First-principles data

| compound | symmetry | system | method | remark | result | lab value |
|---|---|---|---|---|---|---|
| ZnP₂S₆ | C2/c, No. 15 | cobalt at the zinc position (Co_Zn) | r2SCAN with HSE06 band edges | further charges may be stable | unpaired electrons (charge +1) 4; unpaired electrons (charge 0) 3; unpaired electrons (charge -1) 2; unpaired electrons (charge -3) 0.00 | - |
| Ag₂In₂SiS₆ | Cc, No. 9 | (010) surface, outermost layer S (out of SiS₄), subsurface SiS₃ (out of SiS₄) and Ag | DFT-r2SCAN | - | filled surface states above valence top 0.12 eV; tensile surface stress averaged over directions 0.0 N/m | - |
| NaAuO2 | Cmcm | (010) surface, ending in Na over 2 O | DFT-r2SCAN | - | outer atoms move out from slab middle (Na) -0.29 Å | - |
| BeCdSi2P4 | I-4 | Cr on Cd's site | r2SCAN with HSE06 band edges | - | unpaired electrons (charge +2) 2; unpaired electrons (charge +1) 3; unpaired electrons (charge 0) 4; unpaired electrons (charge -1) 5 | - |
| P-copper(I) tetrathiomolybdate | - | copper self-interstitial (Cuᵢ), under the most favorable growth conditions for the defect | r2SCAN+rVV10 with HSE06 band edges | - | formation energy with Fermi level at valence band top (charge +1) -0.33 eV; formation energy with Fermi level at valence band top (charge 0) 0.31 eV; formation energy with Fermi level at valence band top (charge -1) 2.43 eV | - |
| ZrSnS₃ | Pnma, No. 62 | sulfur vacancy (V_S), growth environment most conducive to this defect, lattice site 4c (0.27, 0.25, 0.22) | r2SCAN+rVV10 with HSE06 band edges | further charges may be stable | formation energy with Fermi level in mid gap 1.40 eV | - |
| C₁₆H₂₀Cl₂FeMnN₆O₂ | P1̄, No. 2 | (010) surface, outermost layer H, subsurface N | r2SCAN+rVV10 | - | moment within spheres of topmost atoms (Mn) 4.26 μB | - |
| Ag₃F₅ | C2/m, No. 12 | - | DFT-r2SCAN | - | formation energy -1.3 eV/atom | - |
| IGZO | P2/m, No. 10 | fluorine at the oxygen position complexed with tungsten at the indium position (F_O–W_In), ordered alloy structure | DFT-r2SCAN | F_O–W_In(+4) may not be converged; W_In(+3) may not be converged | binding energy (positive if they attract) (F_O(+1) + W_In(+3) → F_O–W_In(+4)) -0.90 eV | - |
| SrEr₂S₄ | Pnma, No. 62 | - | DFT-r2SCAN | 4f levels left out | energy above hull 0.0 meV/atom; density 5.43 g/cm³ | density = 5.47 g/cm³ (CaFe2O4 type, X-ray density) |
| ordered Sr₀.₇₅Ca₀.₂₅HfO₃ | Pm, No. 6 | hydrogen interstitial defect (Hᵢ), under the most favorable growth conditions for the defect | r2SCAN with HSE06 band edges | - | formation energy with Fermi level in mid gap 1.15 eV | - |
| Cu₂BeSiSe₄ | I4̄2m, No. 121 | silicon vacancy (V_Si) | r2SCAN with HSE06 band edges | further charges may be stable | transition level above valence band (+2/+1) 0.05 eV; transition level below conduction band (+2/+1) 1.65 eV; transition level above valence band (+1/0) 0.08 eV; transition level below conduction band (+1/0) 1.62 eV; transition level above valence band (-2/-4) 1.37 eV; transition level below conduction band (-2/-4) 0.34 eV | - |
| β-zinc diphosphate | - | copper at the zinc position (Cu_Zn) | r2SCAN with HSE06 band edges | - | zero phonon line (hole capture at charge -1) 3.81 eV; relaxation energy (hole capture at charge -1) 1.27 eV; mean phonon energy (hole capture at charge -1) 72 meV; classical barrier to nonradiative capture (hole capture at charge -1) 1.27 eV; emission peak if radiative (hole capture at charge -1) 2.54 eV; emission width at 300 K (hole capture at charge -1) 0.76 eV | - |
| HfTeSe | C2/m, No. 12 | - | r2SCAN+rVV10 | - | energy above hull 4 meV/atom; cohesive energy 5.22 eV/atom; density 7.53 g/cm³; formation energy with spin-orbit coupling -1.256 eV/atom | - |
| MoS2 | P63/mmc | Ar migration by the interstitial mechanism, bulk 2H, charge 0 | DFT-HSE06 | r2SCAN's barrier changed by -0.35 eV from the smaller supercell to the larger, so it may not be converged in the cell's size | migration barrier (within the (0 0 1) plane) 1.41 eV | - |
| CdZn7Se8 | F-43m | (210) surface, ending in Se (out of 3 Se) over Se and, on the other side, ending in 2 Se (out of 3 Se) over 4 Zn | DFT-r2SCAN | - | mean surface energy 0.70 J/m²; filled surface states above valence top 0.97 eV; mean tensile surface stress averaged over directions 0.0 N/m | - |
| KPdPS₄ | P4₂/mnm, No. 136 | (102) surface, outermost layer a half layer of P, subsurface S | r2SCAN+rVV10 | - | filled surface states above valence top 0.80 eV; empty surface states below conduction bottom 0.67 eV; tensile surface stress averaged over directions 0.3 N/m | - |
| BaCaAu₃ | Cmcm, No. 63 | (010) surface, outermost layer Ca, subsurface Au | DFT-r2SCAN | - | surface energy 0.7 J/m2 | - |
| Rb₂PaF₇ | C2/c, No. 15 | (001) surface, outermost layer F, subsurface F and Rb, from the bulk band edges | DFT-HSE06 | - | electron affinity 3.2 eV | - |
| Cu2HgSiTeS3 | Cm | (010) surface, ending in CuS over HgSiTeS | DFT-r2SCAN | - | tensile surface stress averaged over directions 0.0 N/m | - |
| Al2SiTe | I-42d | interstitial Si | r2SCAN+rVV10 with HSE06 band edges | - | zero phonon line (electron capture at charge +2) 0.96 eV; relaxation energy (electron capture at charge +2) 0.31 eV; mean phonon energy (electron capture at charge +2) 23 meV; lower bound on the Huang Rhys factor (electron capture at charge +2) 13.7; classical barrier to nonradiative capture (electron capture at charge +2) 0.34 eV; emission peak if radiative (electron capture at charge +2) 0.65 eV | - |
| bismuth copper oxytelluride | P4/nmm, No. 129 | neutral oxygen vacancy (V_O), in the oxygen-rich limit | DFT-r2SCAN | - | formation energy 3.3 eV | - |
| CdZnTeSe | Cc | (010) surface, ending in ZnSe over CdTe, from the bulk band edges | r2SCAN+rVV10 | - | electron affinity 4.3 eV | - |
| spinel manganese thiochromite | - | - | DFT-r2SCAN | - | nearest neighbours (Mn–S) 2.38 Å; nearest neighbours (Cr–S) 2.42 Å | - |